Calculated properties

## Ti at the Σ13 (510)[001] symmetric tilt grain boundary in bcc Mo, one solute atom per 0.76 nm²
r2SCAN results
remark: not checked against measurements
surface binding energy of the solute relative to a substitutional site in bulk Mo, negative for binding, at the most stable site on either fracture surface: -0.22 eV

## Cl at the Mo(110)/TiN(001) coincidence interface, one solute atom per 0.84 nm², with TiN strained -1.9% and -4.1% to fit a 12:10 surface-cell match at 26.2° rotation
r2SCAN results
remark: not checked against measurements; an idealized interface, with no sites tried inside the TiN; the fracture surfaces are metastable
E_seg,FS (solute, bulk Mo substitutional site to Mo fracture surface, negative if bound): -6.70 eV